We ran r²SCAN on thorutite (thorium titanate) and found that its density is 6.06 g/cm³, its energy above competing phases is 0 meV/atom and its cohesive energy is 7.19 eV/atom. Measurements on it find a density of 6 g/cm³ (β, brannerite, single crystal, directly measured).
When orthorhombic barium monoferrite (Ama2) is calculated with r2SCAN+U, the density is 4.56 g/cm³. Experiment gives BaFe2O4 (hexagonal, P63/mmc) a density of 4.78 g/cm³ (298 K, X-ray).
When orthorhombic La₂Au₃Al₅ intermetallic (Ibam) is calculated with r²SCAN, the density is 8.03 g/cm³, the energy above competing phases is -3 meV/atom, the cohesive energy is 4.39 eV/atom and the states at Fermi level is 0.44 per eV per atom.
When orthorhombic Na₂NiGe (sodium nickel germanide) (Cmcm) is calculated with r²SCAN, the density is 3.54 g/cm³, the cohesive energy is 2.66 eV/atom and the states at Fermi level is 0.265 per eV per atom.
We ran HSE06 on Sm2O3 (Ia-3) and found that its density is 7.11 g/cm³ and its energy above competing phases is -521 meV/atom. Experiment gives Sm2O3 (Ia-3) a density of 7.255 g/cm³ (cubic).
When monoclinic NaBiO₂ (sodium bismuth oxide) (Pm) is calculated with rev-vdW-DF2, the density is 7.15 g/cm³ and the energy above competing phases is 53 meV/atom.
We ran r²SCAN on rhombohedral Gd₃CNH₂ (R3m) and found that its density is 8.03 g/cm³, its cohesive energy is 5.06 eV/atom and its states at Fermi level is 0.06 per eV per atom.
When V2O5 (I41) is calculated with PBE, the density is 1.71 g/cm³, the energy above competing phases is -49 meV/atom and the cohesive energy is 6.08 eV/atom. As measured, V2O5 (Pmmn) has a density of 3.4 g/cm³ (given as relative density) and a cohesive energy of 5.56 eV per atom.
We ran r²SCAN on ThPt2P2 (P4/nmm) and found that its density is 12.70 g/cm³, its energy above competing phases is 144 meV/atom, its cohesive energy is 5.86 eV/atom and its states at Fermi level is 0.40 per eV per atom.
We ran r2SCAN+rVV10 on monoclinic niobium tetraiodide (P2₁/c) and found that its density is 5.57 g/cm³, its energy above competing phases is 24 meV/atom and its cohesive energy is 3.07 eV/atom. Experimentally, NbI4 (orthorhombic, Cmc21) has a density of 5.6 g/cm³ (298 K).
We ran r2SCAN+U on orthorhombic Sr₅FeCr₂O₈ (strontium iron chromium oxide) (Pmmm) and found that its density is 5.16 g/cm³.
We ran PBE on vacancy-ordered double perovskite Cs2SnCl6 (Fm-3m) and found that its density is 3.19 g/cm³, its energy above competing phases is -129 meV/atom and its cohesive energy is 3.03 eV/atom.
When orthorhombic K₂PtAs₂ (potassium platinum arsenide) (Cmcm) is calculated with PBE, the density is 4.82 g/cm³, the energy above competing phases is -99 meV/atom and the cohesive energy is 3.15 eV/atom.
We ran r²SCAN on LiBeN (I-4m2) and found that its density is 2.07 g/cm³, its energy above competing phases is 484 meV/atom and its cohesive energy is 3.90 eV/atom.
We ran r²SCAN on monoclinic Li₂ZnO₂ (lithium zinc oxide) (Pm) and found that its density is 3.20 g/cm³ and its cohesive energy is 3.82 eV/atom.
We ran r²SCAN on orthorhombic Ca₂VO₄ (calcium vanadium oxide) (Cmce) and found that its density is 3.92 g/cm³, its energy above competing phases is 10 meV/atom, its cohesive energy is 5.96 eV/atom and its states at Fermi level is 0.26 per eV per atom.